DFT results

DFT (r2SCAN) run on V_O+2F near the interface of a-SiO2 on a-InGaZnO4 (model 2), 1.3 Å into the amorphous InGaZnO4 from interface 2 (remark: one site in one model; a lower structure may be missing; not checked against measurements) finished: binding energy relative to 2 separated F interstitials 7.0 Å deep in amorphous InGaZnO4 (positive for binding), with the Fermi level at the a-InGaZnO4 VBM = 1.46 eV, binding energy, positive = bound, referenced to 2 separate F interstitial atoms 7.0 Å into the amorphous InGaZnO4, at E_F = E_mid(a-InGaZnO4) = 2.54 eV, E_b (positive = bound) vs. 2 isolated interstitial F atoms 7.0 Å into a-InGaZnO4, E_F at the CBM of a-InGaZnO4 = 2.54 eV